{"formula": "amorphous In-Ga oxide (In:Ga = 3:1)", "case": "In atom (bonded to 6 O; 3.52 Å from the defect) at an O vacancy holding one H (charge +1; as H on metal; the missing O was bonded to 4 In; nearest metals In at 2.2 Å, In at 2.4 Å, In at 2.6 Å, In at 2.7 Å and Ga at 2.9 Å)", "xc": "LAK on r²SCAN geometries", "remark": "such values missed their lab check, which had only other elements; a learned potential made the glass", "quadrupole coupling C_Q of ¹¹⁵In [MHz]": 169}
{"formula": "3C-SiC", "case": "Al_Si-V_C associate, 3C polytype, charge 0, spin 1/2, about Cs symmetry, nucleus: Si with 3 C at 1.87 to 1.90 Å, with the most spin", "xc": "r²SCAN on HSE06 geometries", "remark": "the isotropic part lacks core polarization", "isotropic ²⁹Si hyperfine coupling a [MHz]": -363, "axial ²⁹Si hyperfine coupling b (A∥ = a + 2b) [MHz]": -43.7}
{"formula": "diffusion of the interstitial B along the Σ5 (210)[001] symmetric tilt grain boundary in fluorite NiSi2", "xc": "RPBE", "remark": "not checked against measurements; some host atoms leave their sites in the lowest form", "segregation energy from the same defect in bulk NiSi2 (negative if bound) [eV]": -2.96}
{"formula": "surface reaction Si3H8(ads) → SiH3SiH2SiH2(ads) + H(ads) on ScSi(010) with mixed Sc/Si termination (c < a < b)", "xc": "harmonic transition-state theory on optB88-vdW//rev-vdW-DF2", "remark": "the same calculation in rev-vdW-DF2 missed its lab check on barriers; an adsorbate has partly split; it probably has a faster way to split", "log10 of the backward rate constant in s⁻¹ (300 °C, per site at unit coverages)": 8.9}
{"formula": "NO adsorbed on the clean m-HfO2(001) surface", "case": "coverage 0.95 per nm², intact", "xc": "RPBE-D3//r²SCAN+rVV10", "remark": "not checked against measurements; the surface is metastable, as it has a lower form; a bond of the surface opens", "adsorption energy (negative if bound) [eV]": -0.47}
{"formula": "SiI4* dissociation to SiI3* + I* on the Ti5Si3(0001) surface exposing both Si and Ti", "xc": "optB88-vdW//rev-vdW-DF2", "remark": "the same calculation in rev-vdW-DF2 missed its lab check; the program warned about an electronic state; an earlier saddle may be higher; it probably has a faster way to split; no saddle, and the path may rise further", "energy of the proposed path's top above the adsorbed reactant [eV]": 0.00, "energy of the proposed path's top relative to the gas-phase reactant [eV]": -2.38}
{"formula": "gaseous CFClBr", "case": "name: bromochlorofluoromethyl radical", "xc": "G0W0@ωB97X-D3(BJ)//ωB97X-D3(BJ)", "remark": "not checked against measurements", "binding energy of occupied level 13 (counted from the highest, with levels of like energy grouped) [eV]": 21.8, "binding energy of occupied level 14 (counted from the highest, with levels of like energy grouped) [eV]": 25.7, "binding energy of occupied level 15 (counted from the highest, with levels of like energy grouped) [eV]": 27.8, "binding energy of occupied level 16 (counted from the highest, with levels of like energy grouped) [eV]": 39.3}
{"formula": "thermal ALD of rhodium on Rh(100) with [RhCl(CO)2]2 as the precursor, followed by O2 and then H2", "case": "doses: 10 Pa for 2 s then 100 Pa for 10 s then 100 Pa for 10 s, with 5 s purges", "xc": "a mean-field microkinetic model on RPBE//rev-vdW-DF2 (worse than guessing on published processes)", "remark": "this model missed its lab check; the model has no sink for the precursor's carbon, so any that stays limits growth; no sign that the precursor is stable; saturation is unsure, as dense layers rebuild the surface", "highest temperature of the ALD window (scanned from 50 to 400 °C) [°C]": 175}